Q: What does GGA-PBEsol give for single-layer α-In2Se3-structured In2SeTe2 with atomic planes Se/In/Te/In/Te from the bottom up (relaxed starting from the polar arrangement, bottom metal 4-fold, top metal 6-fold coordinated) (remark: not checked against measurements; rough, as the gap is nearly or fully closed; another form is lower than the polar one)?
A: The thickness t between the top and bottom planes of atoms is 7.20 Å, the middle-anion height above the mean metal plane is 0.464 Å, the vertical electric polarisation P_2D (upwards taken as positive) is -5.82 pC/m and the ΔV (vacuum above minus vacuum below) is -0.657 V.

Task: estimate the r²SCAN+rVV10 result for an α-In2Se3-type monolayer of In2Se2Te (Se-In-Se-In-Te from the bottom) (relaxed from a polar start, fourfold metal below and sixfold above) (remark: not checked against measurements; rough, as the gap is nearly or fully closed; another form is lower than the polar one).
Answer: thickness t between the top and bottom planes of atoms 6.87 Å, middle-anion height above the mean metal plane 0.436 Å, vertical electric polarisation P_2D (upwards taken as positive) -8.76 pC/m and ΔV (vacuum above minus vacuum below) -0.989 V

Task: estimate the GGA-PBEsol result for single-layer α-In2Se3-structured Ga2Se2Te with atomic planes Se/Ga/Te/Ga/Se from the bottom up (relaxed starting from the polar arrangement, bottom metal 4-fold, top metal 6-fold coordinated) (remark: not checked against measurements; rough, as the gap is nearly or fully closed; the polar form is unstable; another form is lower than the polar one).
Answer: thickness t between the top and bottom planes of atoms 6.66 Å, middle-anion height above the mean metal plane 0.384 Å, vertical electric polarisation P_2D (upwards taken as positive) -8.02 pC/m and ΔV (vacuum above minus vacuum below) -0.906 V

Q: What does GGA-PBEsol give for an NbOI2-type monolayer of TiOI2 (relaxed from a polar start) (remark: not checked against measurements; rough, as the gap is nearly or fully closed)?
A: The thickness t between the top and bottom planes of atoms is 3.97 Å and the metal dimerisation, long minus short metal-metal distance across the halogen bridges is 0.000 Å.